Simulation summary

Compound & Symmetry & Functional & Average Zn-site bond length (4 nearest neighbors) [Å] \\
\hline
ZnSnAs$_{2}$ (zinc tin diarsenide) & Cm & r2SCAN meta-GGA & 2.477 \\
Zn$_{8}$S$_{6}$TeSe & Pm & r2SCAN meta-GGA & 2.390 \\
Cd$_{2}$Zn$_{8}$Se$_{3}$STe$_{6}$ & Pm & r2SCAN meta-GGA & 2.565 \\
Zn3HgSSe3 & Pm & HSE06 hybrid DFT & 2.457 \\
Zn$_{3}$AsCl$_{2}$Br & Pm & DFT (PBEsol) & 2.418 \\
ZnHg$_{2}$S$_{2}$Se & C2 & r²SCAN+rVV10 & 2.377 \\